First-principles data

Si DB backed by three C atoms near the interface of SiO$_2$ with the polar faces of 4H-SiC, interface model 3, 0.6 Å into the 4H-SiC from interface 1, the Si face, (0001), of 4H-SiC against SiO2, total charge 0, reaction: Si• + HF → Si-F + H by r2SCAN+rVV10 (remark: one path at one site in one model; not checked against measurements) → energy of the separated products relative to the separated reactants -0.73 eV